r2SCAN+rVV10 run on CsInTe2 (space group #119) finished: conduction-band effective mass = 0.20 m₀
r²SCAN run on NaZn2GaO4 (space group #31) finished: conduction-band effective mass = 0.29 m₀